Simulation summary

At the PET-MAD-S 1.6+D3(BJ) (machine-learned potential) level, Ga1 O4 V1 (#141) shows a modulus of rigidity (Hill average) of 54.31 GPa, a Hill Young's modulus E_H of 149.3 GPa, an elastic tensor component C11 of 305.7 GPa, an elastic tensor component C12 of 105.6 GPa, an elastic tensor component C13 of 184.3 GPa and an elastic tensor component C33 of 226.7 GPa. According to PET-OMAD-S (machine-learned potential), As3 B2 In4 P3 (#156) has a modulus of rigidity (Hill average) of 21.69 GPa, a Hill Young's modulus E_H of 58.90 GPa, an elastic tensor component C11 of 89.45 GPa, an elastic tensor component C12 of 52.68 GPa, an elastic tensor component C13 of 47.50 GPa and an elastic tensor component C33 of 164.8 GPa. At the TM level, O12 Ti3 Y4 (#148) shows an atomic volume of 11 A^3/atom. At the PBEsol level, Be1 Ca1 H1 N1 (#156) shows a total (electronic + ionic) dielectric constant of 13.